amorphous SiO2 with 4.1 OH per 100 Å² of surface, reaction [C4H10O3P]* + Ru(tmm)(CO)3 → [C4H10O3P]Ru(tmm)(CO)2* + CO (Ru(tmm)(CO)3 = tricarbonyl(trimethylenemethane)ruthenium) at a full inhibitor layer of butylphosphonic acid (bound by BuPO3H2 + OH* → PC4H10O3* + H2O; 3.4 per nm²), less one molecule per cell,, in-plane cell area 1.45 nm², pressure of the gas 10 Pa / transition-state theory on optB88-vdW//r2SCAN+rVV10 (remark: not checked against measurements; an unconfirmed saddle; one patch of a glass that a learned potential made; the slab has a lower form; with estimated vibrations) / Arrhenius activation energy of the reaction from the adsorbed state at 250 °C: 1.58 eV / log10(k/s⁻¹) from the adsorbed state at 250 °C: -3.3 / base-10 logarithm of the reverse rate coefficient in s⁻¹ at 250 °C: 8.4 / log10 of the probability of reaction per gas-surface collision at 250 °C: -12.8
the reaction W((CH3)3CN)2(N(CH3)2)2* → W(CH3C(CH2)(CH3)N)((CH3)3CN)(N(CH3)2)2* + H* on W(110) / rev-vdW-DF2 (remark: this method missed its lab check) / energy barrier for the surface reaction from the adsorbed initial state: 0.55 eV / transition-state energy relative to the gas-phase reactant: -4.03 eV
splitting of surface-bound Ta(CH3)2 into surface-bound Ta(CH3) and CH3 on the nitrogen-terminated (10-11) face of the epsilon phase of TaN / optB88-vdW//rev-vdW-DF2 (remark: this method puts whole depositions too far uphill) / ΔE of reaction with adsorbates at infinite separation: 0.09 eV
*H2O + *Cl → *HCl + *OH on Ni(111) / harmonic transition-state theory on rev-vdW-DF2 (remark: this method missed its lab check on barriers) / log10 k_fwd (s⁻¹ per site, unit coverages) at 200 °C: 0.3 / log10 k_fwd (s⁻¹ per site, unit coverages) at 300 °C: 2.5 / log10 k_fwd (s⁻¹ per site, unit coverages) at 400 °C: 4.1 / log10 kb (s⁻¹ per site, unit coverages) at 300 °C: 11.8
amorphous Ga-Zn oxide (Ga:Zn = 1:1), O atom (neighbours Ga at 1.90 Å (which has 3 O), Ga at 1.90 Å (5 O), Ga at 1.91 Å (4 O); H at 2.21 Å; 1.67 Å from the defect) at an O vacancy holding one H (charge -1; as H on metal; the missing O was bonded to 3 Ga; nearest metals Ga at 1.8 Å, Ga at 1.9 Å, Ga at 2.3 Å, Zn at 3.1 Å and Zn at 3.2 Å) / r2SCAN ΔSCF (remark: not checked against measurements; a learned potential made the glass; metals trap two of the electrons, and in HSE06 such forms are almost never as stable as charge +1; without the cell's charged background, about 0.2 eV higher per unit of positive charge) / oxygen 1s core-level binding energy minus its mean value in the film without defects: -0.17 eV
Ru(dmbd)(CO)2 adsorbed on Ru/Si-terminated CsCl-type RuSi(110), dmbd: 2,3-dimethylbutadiene / rev-vdW-DF2 / smallest bond length between Ru of the adsorbate and Si of the surface: 2.37 Å / minimum Ru(ads)-Ru(surf) bond distance: 2.82 Å / smallest bond length between C of the adsorbate and Ru of the surface: 2.10 Å / longest ruthenium-carbon bond length in the adsorbate: 2.31 Å / d_max(C-C) within the adsorbate: 1.50 Å / longest carbon-oxygen bond length in the adsorbate: 1.19 Å
an SnS-type monolayer of GeSe, at +4% strain along the armchair axis with the other axis held, in a form with no polar shift, on the polar form's lattice / GGA-PBEsol (remark: not checked against measurements) / energy relative to the polar phase: 96.91 meV per 4-atom cell
amorphous Ru50Ta50 with one Ru atom replaced by Rh, averaged over sites / RPBE on r2SCAN geometries (remark: not checked against measurements; a learned potential made the glass; only 2 sites gave a value) / E_sub (vs. bulk Rh and bulk Ru): -0.41 eV
Mn substituting for W at the coincidence interface of tetragonal WSi2(110) with Ti-terminated TiN(111), one solute atom per 0.71 nm², matched at 4:9 surface cells, rotated by 0.2°, TiN strained by 1.2% and 0.4% / GGA-PBEsol (remark: not checked against measurements; an idealized interface, with no sites tried inside the TiN) / solute segregation energy to the energetically preferred site from a substitutional site in bulk WSi2 (negative if bound): -0.73 eV
isolated Ir_ad on Cl:Si(100)-(2×1) (one Si–Cl bond per dimer atom) / r2SCAN+rVV10 (remark: the adatom is metastable, as it's lower once it enters or rearranges the surface; it lies within the top layers, so is no ordinary adatom) / shortest distance to an Si atom at the most stable adsorption site: 2.32 Å / Δz from the clean surface's topmost atom, at the most stable binding site: -2.28 Å / Bader charge at the preferred adsorption site: -1.80 e / adatom local spin magnetic moment, magnitude, by Hirshfeld analysis at the energetically most favourable site: 0.26 Bohr magnetons
clean Pt(111), reaction Ru(tmm)(CO)3 → Ru(tmm)(CO)2* + CO* (Ru(tmm)(CO)3 = tricarbonyl(trimethylenemethane)ruthenium) at a full inhibitor layer of bis(dimethylamino)dimethylsilane (bound by SiMe2(NMe2)2 → SiC6H17N2* + ½ H2; 1.2 per nm²), in-plane cell area 1.67 nm² / r2SCAN+rVV10 / partial charge of the reacting Pt atom at the transition state from Bader analysis: -0.02 e / partial charge of the reacting Ru atom at the transition state from Bader analysis: 0.81 e / partial charge of the reacting C atom at the transition state from Bader analysis: 0.68 e
TiO2:Ga (anatase, 3 Ga_Ti and 1 Ga_int in 16 formula units), lowest-energy arrangement identified, zero stress, space group P1, ideal anatase setting with a ≤ b, monodomain, clamped (constant-strain) response at 0 K / r2SCAN+rVV10 with PBEsol's Born charges and ε∞ (remark: this method missed its lab check; the cell is polar, so this may be a frozen ferroelectric's response) / dielectric constant along b between fields of ±1 MV/cm: 72.3 / change in b-axis polarization from 0 to 1 MV/cm, for the stiffer sign of the field: 6.18 μC/cm2 / energy storage density at 1 MV/cm along b, in the stiffer direction: 3.14 J/cm³ / electric-field-induced polarisation under 1 MV/cm in the more polarisable sense of the b axis: 6.44 μC/cm2 / energy stored per unit volume in a 1 MV/cm field along the softer of the ±b directions: 3.69 J/cm³
NO adsorbed on Al-terminated RuAl(100) / optB88-vdW//rev-vdW-DF2 (remark: the same calculation in rev-vdW-DF2 missed its lab check) / adsorption energy E_ads (negative = bound): -3.39 eV / formation energy relative to NH3(g), H2O(g) and H2(g): 0.71 eV
(Mg, H) co-doped anatase TiO2 (1 Mg_Ti + 2 H_i in 16 f.u.), lowest-energy configuration found, zero stress, space group P1, axes of the ideal anatase cell with a ≤ b / GGA-PBEsol (remark: the same calculation in r2SCAN+rVV10 missed its lab check) / ω_soft (E ∥ a): 250 cm⁻¹ / wavenumber of the soft transverse optical phonon polarised along b: 248 cm⁻¹ / polar soft-mode frequency ωSM along c: 319 cm⁻¹ / soft-mode dielectric strength normalised to the sum over all polar phonons (E ∥ a): 0.27 / fractional soft-mode contribution to ε_ion along b: 0.21 / soft-mode share of the c-axis lattice permittivity: 0.17
hydrogenation of the surface acac ligand to Hacac* by CH3CH2OH*, leaving CH3CH2O*, on Mo(110), Hacac: acetylacetone (enol), acac: acetylacetonate / rev-vdW-DF2 (remark: this method missed its lab check; a lower minimum lies just before the saddle) / E_act vs. separately adsorbed reactants: 0.16 eV
(001)-oriented TiO2/SnO2 superlattice in the rutile structure, 3/3 periodicity in cation planes, stress-free lattice of Amm2 symmetry, a ≤ b taken along the ideal rutile axes / r2SCAN+rVV10 (remark: not checked against measurements) / unit-cell dimension a: 4.665 Å / b-axis length: 4.665 Å / lattice constant c: 3.090 Å / volume per formula unit: 33.62 Å³ / largest departure of a unit-cell angle from 90°: 0.2 degrees